First-principles data

compound	space group	system	functional	remark	²⁷Al isotropic hyperfine coupling constant [MHz]	b(²⁷Al) = (A<sub>∥</sub> − A<sub>iso</sub>)/2 [MHz]
wurtzite AlN	P63mc	Zr on Al's site next to a vacancy of Al, charge +1, spin 3/2, about Cs symmetry, nucleus: Al with 4 N at 1.85 to 1.89 Å, 3.83 Å from the atom with the most spin, mean of 2 alike	DD-PBE0 on HSE06 geometries	the ground state is unsure; the isotropic part lacks core polarization	-8.63	0.51
alpha-Al<sub>2</sub>O<sub>3</sub>	R-3c	defect pair of N at the O position and Zn at the Al position (N<sub>O</sub>–Zn<sub>Al</sub>), charge 0, spin 1, about C1 symmetry, nucleus: Al with 5 O at 1.84 to 1.97 Å and 1 N at 1.90 Å, 1.9 Å from the atom with the most spin	r2SCAN on HSE06 geometries	the isotropic part lacks core polarization	-23.5	0.86